Hf2Pd (I4/mmm), (103) surface | r2SCAN | surface energy 1.8 J m-2
(1 0 4) Nb6MoRu surface (I4/mmm, #139) | r2SCAN+rVV10 | surface energy 3.1 J m-2
CdSiN2 (Pna21), (100) surface | r2SCAN+rVV10 | surface energy 1.9 J m-2
(1 0 0) CsSbSe2 surface (P2_1/c, #14) | r2SCAN+rVV10 | surface energy 0.2 J m-2